With HSE06, we obtain for an O atom (bonded to 1 Si at 1.65 Å and 2 Hf at 2.20 to 2.22 Å; 0.4 Å into the amorphous SiO2 from the interface) in a stack of a-HfO$_{2}$/a-SiO$_{2}$ stack (model 2) (remark: one small model of the interface) an IAO partial charge on O in the ground state of -0.87 e.